Calculated properties

According to ωB97M-V/SMD//B3LYP-D4 with no outer waters, [FeI₂(H₂O)₄]⁺ in aqueous solution (sextet state, octahedral geometry) has a smallest Wiberg bond order among the Fe–I bonds of 0.60, a largest WBI among the Fe–I bonds of 0.65, a smallest Fe–O(water) Wiberg bond index (WBI) of 0.14 and a max Wiberg BO for Fe–aqua bonds of 0.21.